formula & symmetry & case & functional & result \\
\hline
F$_{2}$NaO$_{2}$V & P2$_{1}$ & - & r2SCAN, of the electrons alone, at long wavelengths & refractive index n 1.785; double refraction 0.524 \\
GeHNiYb & P4/nmm & - & PBEsol & crystallographic density D$_{x}$ 9.42 g cm⁻³; density of states at the Fermi energy 0.69 per eV per atom \\
BCuSSe & I2$_{1}$2$_{1}$2$_{1}$ & temperature: 300, bands: hse06, carriers: holes, doping: 19 & r2SCAN's bands fitted to HSE06's (with spin-orbit coupling) & band gap used in the calculation (HSE06 with spin-orbit coupling) 2.55 eV \\
RbC2O2 & P4/mmm & - & the Bethe-Salpeter equation (on r2SCAN's bands) & lowest singlet exciton binding energy from the Bethe–Salpeter equation 2.938 eV; first bright exciton energy above S$_{1}$ 2226 meV; E(first non-dark singlet) − E(S$_{1}$) 2226 meV; singlet–triplet exchange splitting of the lowest exciton 301.6 meV \\
Ge$_{2}$Li$_{7}$ & P-3m1 & - & PBEsol & cell volume per atom 14.8 Å^3/atom \\
Ga$_{2}$HgPt$_{3}$ & P6/mmm & - & r²SCAN & ρ(300 K) for 8 nm × 8 nm wire from r2SCAN 10.4 μΩ cm \\
As$_{3}$YZr$_{2}$ & P-3m1 & - & PBEsol & ω$_{log}$ 16.0 meV; clean-limit London penetration depth 59 nm; clean-limit coherence length 1346 nm; twice the first moment of the Eliashberg function α²F(ω) 141 meV² \\
CdGeMgSe$_{4}$ & I-4 & - & r²SCAN & crystallographic density D$_{x}$ 4.66 g cm⁻³; energy above the convex hull of competing phases 35 meV atom⁻¹; cohesive energy (E$_{coh}$) 3.14 eV/atom \\